Simulation summary

- tetragonal NbCrC₂ (P4/mmm, no. 123): r²SCAN (remark: doubtful) energy of mixing from NbC and CrC in the Fm-3m structure 35.58 meV/atom